[transition-state theory on ωB97M-V//r2SCAN+rVV10] a-SiO₂ with an OH site density of 4.1 sites/nm², Mo(CO)6 adsorbed on a full inhibitor layer of bis(dimethylamino)dimethylsilane (bound by SiMe2(NMe2)2 + H* → SiC4H12N* + C2H7N; 2.1 per nm²), less one molecule per cell,, in-plane cell area 1.45 nm² (remark: not checked against measurements; one patch of a glass that a learned potential made; the reference layer relaxed to a lower form; the slab has a lower form; with estimated vibrations): Arrhenius activation energy of molecular desorption at 250 °C = 0.54 eV, base-10 logarithm of the rate constant for desorption of the intact molecule in s⁻¹ at 150 °C = 10.0, base-10 logarithm of the rate constant for desorption of the intact molecule in s⁻¹ at 250 °C = 11.2, base-10 logarithm of the rate constant for desorption of the intact molecule in s⁻¹ at 350 °C = 12.0
[transition-state theory on optB88-vdW//r2SCAN+rVV10] clean W(110) surface, (cyclopentadienyl)tris(dimethylamido)hafnium adsorbed on a full inhibitor layer of trimethoxy(propyl)silane (bound by Si(nPr)(OMe)3 → SiC5H13O2* + CH2O* + ½ H2; 2.0 per nm²), less one molecule per cell,, in-plane cell area 1.48 nm² (remark: not checked against measurements; the reference layer relaxed to a lower form; with estimated vibrations): Arrhenius activation energy of molecular desorption at 250 °C = 1.74 eV, base-10 logarithm of the rate constant for desorption of the intact molecule in s⁻¹ at 150 °C = 3.3, base-10 logarithm of the rate constant for desorption of the intact molecule in s⁻¹ at 250 °C = 7.3, base-10 logarithm of the rate constant for desorption of the intact molecule in s⁻¹ at 350 °C = 9.9
[transition-state theory on rev-vdW-DF2//r2SCAN+rVV10] amorphous Si₃N₄ with 4.3 NH₂ and 4.3 NH per 100 Å² of surface, MoO2Cl2 adsorbed on a full inhibitor layer of butyltrihydroxysilane (bound by Si(nBu)(OH)3 + NH2* → SiC4H11O3* + NH3; 3.4 per nm²), less one molecule per cell,, in-plane cell area 1.16 nm² (remark: not checked against measurements; one patch of a glass that a learned potential made; the reference layer relaxed to a lower form; the slab has a lower form; with estimated vibrations): Arrhenius activation energy of molecular desorption at 400 °C = 1.05 eV, base-10 logarithm of the rate constant for desorption of the intact molecule in s⁻¹ at 250 °C = 8.0, base-10 logarithm of the rate constant for desorption of the intact molecule in s⁻¹ at 400 °C = 10.3, base-10 logarithm of the rate constant for desorption of the intact molecule in s⁻¹ at 550 °C = 11.7
[transition-state theory on rev-vdW-DF2//r2SCAN+rVV10] amorphous WO3 with 4.1 OH per nm² (a model of tungsten's native oxide), tricarbonyl(2,3-dimethylbutadiene)ruthenium adsorbed, 1.46 nm² cell (remark: not checked against measurements; one patch of a glass that a learned potential made): Arrhenius activation energy of molecular desorption at 250 °C = 0.59 eV, base-10 logarithm of the rate constant for desorption of the intact molecule in s⁻¹ at 150 °C = 11.2, base-10 logarithm of the rate constant for desorption of the intact molecule in s⁻¹ at 250 °C = 12.6
[transition-state theory on optB88-vdW//r2SCAN+rVV10] amorphous TiO2 with 4.1 OH per nm², MoO2Cl2 adsorbed on a full inhibitor layer of (dimethylamino)trimethylsilane (bound by SiMe3(NMe2) + H* → SiC3H9* + C2H7N; 3.4 per nm²), less one molecule per cell,, 1.46 nm² cell (remark: not checked against measurements; one patch of a glass that a learned potential made; with estimated vibrations): Arrhenius activation energy of molecular desorption at 400 °C = 0.83 eV, base-10 logarithm of the rate constant for desorption of the intact molecule in s⁻¹ at 250 °C = 10.6, base-10 logarithm of the rate constant for desorption of the intact molecule in s⁻¹ at 400 °C = 12.4
[transition-state theory on r2SCAN+rVV10] bare TiN(100), bis(ethylbenzene)molybdenum adsorbed on a full inhibitor layer of acetylacetone (enol) (bound by Hacac → C5H7O2* + ½ H2; 3.4 per nm²), less one molecule per cell,, 1.78 nm² cell (remark: not checked against measurements; its electronic state is in doubt; with estimated vibrations): Arrhenius activation energy of molecular desorption at 250 °C = 0.63 eV, log10 A (s⁻¹), molecular desorption, 250 °C = 18.4, base-10 logarithm of the rate constant for desorption of the intact molecule in s⁻¹ at 150 °C = 11.0, base-10 logarithm of the rate constant for desorption of the intact molecule in s⁻¹ at 250 °C = 12.4
[transition-state theory on optB88-vdW//r2SCAN+rVV10] Cu₂O(100) with 5.6×10¹⁴ cm⁻² bridging OH (copper native oxide model), bis(cyclopentadienyl)cobalt adsorbed, in-plane cell area 1.43 nm² (remark: not checked against measurements): Arrhenius activation energy of molecular desorption at 250 °C = 0.70 eV, base-10 logarithm of the rate constant for desorption of the intact molecule in s⁻¹ at 150 °C = 8.5, base-10 logarithm of the rate constant for desorption of the intact molecule in s⁻¹ at 250 °C = 10.1, base-10 logarithm of the rate constant for desorption of the intact molecule in s⁻¹ at 350 °C = 11.2, base-10 logarithm of the rate constant for desorption of the intact molecule in s⁻¹ at 450 °C = 11.9
[transition-state theory on rev-vdW-DF2//r2SCAN+rVV10] clean Ru(0001) surface, HfCl4 adsorbed on a full inhibitor layer of 1,2,4-triazole (bound by triazole → C2H3N3*; 3.8 per nm²), less one molecule per cell,, in-plane cell area 1.57 nm² (remark: not checked against measurements; with estimated vibrations): Arrhenius activation energy of molecular desorption at 250 °C = 2.21 eV, base-10 logarithm of the rate constant for desorption of the intact molecule in s⁻¹ at 150 °C = -8.8, base-10 logarithm of the rate constant for desorption of the intact molecule in s⁻¹ at 250 °C = -3.7, base-10 logarithm of the rate constant for desorption of the intact molecule in s⁻¹ at 350 °C = -0.3
[transition-state theory on r2SCAN+rVV10] clean Mo(110) surface, bis(ethylcyclopentadienyl)ruthenium adsorbed on a full inhibitor layer of 3-hexyne (bound by hexyne → C6H9* + ½ H2; 3.3 per nm²), in-plane cell area 1.54 nm² (remark: not checked against measurements; with estimated vibrations): Arrhenius activation energy of molecular desorption at 250 °C = 0.70 eV, log10 A (s⁻¹), molecular desorption, 250 °C = 18.2, base-10 logarithm of the rate constant for desorption of the intact molecule in s⁻¹ at 150 °C = 9.9, base-10 logarithm of the rate constant for desorption of the intact molecule in s⁻¹ at 250 °C = 11.5, base-10 logarithm of the rate constant for desorption of the intact molecule in s⁻¹ at 350 °C = 12.6
[transition-state theory on optB88-vdW//r2SCAN+rVV10] a-HfO₂ (F coverage: 6.7 nm⁻²), (dimethylamino)trimethylsilane adsorbed, in-plane cell area 1.19 nm² (remark: not checked against measurements; one patch of a glass that a learned potential made; the slab has a lower form): Arrhenius activation energy of molecular desorption at 250 °C = 1.43 eV, base-10 logarithm of the rate constant for desorption of the intact molecule in s⁻¹ at 150 °C = 2.4, base-10 logarithm of the rate constant for desorption of the intact molecule in s⁻¹ at 250 °C = 5.6, base-10 logarithm of the rate constant for desorption of the intact molecule in s⁻¹ at 350 °C = 7.8, base-10 logarithm of the rate constant for desorption of the intact molecule in s⁻¹ at 450 °C = 9.4
[transition-state theory on r2SCAN+rVV10] clean Pt(111) surface, MoOF4 adsorbed, in-plane cell area 1.07 nm² (remark: its electronic state is in doubt): Arrhenius activation energy of molecular desorption at 250 °C = 0.56 eV, log10 A (s⁻¹), molecular desorption, 250 °C = 15.9, base-10 logarithm of the rate constant for desorption of the intact molecule in s⁻¹ at 150 °C = 9.2, base-10 logarithm of the rate constant for desorption of the intact molecule in s⁻¹ at 250 °C = 10.5, base-10 logarithm of the rate constant for desorption of the intact molecule in s⁻¹ at 350 °C = 11.4, base-10 logarithm of the rate constant for desorption of the intact molecule in s⁻¹ at 450 °C = 12.0
[transition-state theory on HSE06-D3(BJ)//r2SCAN+rVV10] hydrogen-terminated 4H-SiC(0001) surface with one H bonded to each topmost Si, aniline adsorbed, in-plane cell area 0.98 nm² (remark: not checked against measurements; on the hexagonally stacked one of this polytype's two terraces): Arrhenius activation energy of molecular desorption at 250 °C = 0.47 eV, base-10 logarithm of the rate constant for desorption of the intact molecule in s⁻¹ at 150 °C = 10.7, base-10 logarithm of the rate constant for desorption of the intact molecule in s⁻¹ at 250 °C = 11.8, base-10 logarithm of the rate constant for desorption of the intact molecule in s⁻¹ at 350 °C = 12.5, base-10 logarithm of the rate constant for desorption of the intact molecule in s⁻¹ at 450 °C = 13.0
[transition-state theory on HSE06-D3(BJ)//r2SCAN+rVV10] a-Al₂O₃ with an OH site density of 7.2 sites/nm², H2O adsorbed on a full inhibitor layer of (dimethylamino)trimethylsilane (bound by SiMe3(NMe2) + H* → SiC3H9* + C2H7N; 2.7 per nm²), in-plane cell area 1.11 nm² (remark: r2SCAN+rVV10 missed its lab check on layers' densities and losses; one patch of a glass that a learned potential made; the slab has a lower form): Arrhenius activation energy of molecular desorption at 250 °C = 0.64 eV, base-10 logarithm of the rate constant for desorption of the intact molecule in s⁻¹ at 150 °C = 9.0, base-10 logarithm of the rate constant for desorption of the intact molecule in s⁻¹ at 250 °C = 10.4, base-10 logarithm of the rate constant for desorption of the intact molecule in s⁻¹ at 350 °C = 11.4, base-10 logarithm of the rate constant for desorption of the intact molecule in s⁻¹ at 450 °C = 12.1
[transition-state theory on optB88-vdW//r2SCAN+rVV10] bare Si0.5Ge0.5(100), with buckled dimers (p(2×2)), AsH3 adsorbed, 1.22 nm² cell (remark: not checked against measurements; one random arrangement of the alloy): Arrhenius activation energy of molecular desorption at 250 °C = 0.68 eV, base-10 logarithm of the rate constant for desorption of the intact molecule in s⁻¹ at 150 °C = 7.5, base-10 logarithm of the rate constant for desorption of the intact molecule in s⁻¹ at 250 °C = 9.0, base-10 logarithm of the rate constant for desorption of the intact molecule in s⁻¹ at 350 °C = 10.1, base-10 logarithm of the rate constant for desorption of the intact molecule in s⁻¹ at 450 °C = 10.8
[transition-state theory on r2SCAN+rVV10] NH₂/NH₃-terminated AlN(0001), with NH₂ on 3/4 and NH₃ on 1/4 of the topmost Al atoms, (dimethylamino)trimethylsilane adsorbed, in-plane cell area 1.00 nm² (remark: not checked against measurements; the polar slab has an unscreened field): Arrhenius activation energy of molecular desorption at 250 °C = 0.51 eV, log10 A (s⁻¹), molecular desorption, 250 °C = 17.4, base-10 logarithm of the rate constant for desorption of the intact molecule in s⁻¹ at 150 °C = 11.2, base-10 logarithm of the rate constant for desorption of the intact molecule in s⁻¹ at 250 °C = 12.4
[transition-state theory on optB88-vdW//r2SCAN+rVV10] bare Cu(111), tetrakis(dimethylamido)hafnium adsorbed on a full inhibitor layer of 1,2,4-triazole (bound by triazole → C2H2N3* + ½ H2; 5.4 per nm²), 1.48 nm² cell (remark: not checked against measurements; with estimated vibrations): Arrhenius activation energy of molecular desorption at 250 °C = 2.09 eV, base-10 logarithm of the rate constant for desorption of the intact molecule in s⁻¹ at 150 °C = -2.6, base-10 logarithm of the rate constant for desorption of the intact molecule in s⁻¹ at 250 °C = 2.2, base-10 logarithm of the rate constant for desorption of the intact molecule in s⁻¹ at 350 °C = 5.4
[transition-state theory on rev-vdW-DF2//r2SCAN+rVV10] a-Ta₂O₅ surface (4.7 OH·nm⁻²) after conversion of Mo(CO)₆ to Mo(CO)₅* with CO evolution, H2 adsorbed, in-plane cell area 1.27 nm² (remark: not checked against measurements; one patch of a glass that a learned potential made; the slab has a lower form): Arrhenius activation energy of molecular desorption at 250 °C = 0.01 eV, base-10 logarithm of the rate constant for desorption of the intact molecule in s⁻¹ at 150 °C = 12.5, base-10 logarithm of the rate constant for desorption of the intact molecule in s⁻¹ at 250 °C = 12.6, base-10 logarithm of the rate constant for desorption of the intact molecule in s⁻¹ at 350 °C = 12.6, base-10 logarithm of the rate constant for desorption of the intact molecule in s⁻¹ at 450 °C = 12.6
[transition-state theory on rev-vdW-DF2//r2SCAN+rVV10] amorphous RuO₂ film on Ru(0001) bearing 3.8 OH/nm² (model of the native oxide on Ru), tetrakis(dimethylamido)hafnium adsorbed, in-plane cell area 1.57 nm² (remark: not checked against measurements; a structure isn't fully relaxed; includes a change of the surface's moments; includes a rearrangement of the surface; its electronic state is in doubt; one patch of a glass that a learned potential made): Arrhenius activation energy of molecular desorption at 250 °C = 2.85 eV, base-10 logarithm of the rate constant for desorption of the intact molecule in s⁻¹ at 150 °C = -11.3, base-10 logarithm of the rate constant for desorption of the intact molecule in s⁻¹ at 250 °C = -4.8, base-10 logarithm of the rate constant for desorption of the intact molecule in s⁻¹ at 350 °C = -0.4, base-10 logarithm of the rate constant for desorption of the intact molecule in s⁻¹ at 450 °C = 2.8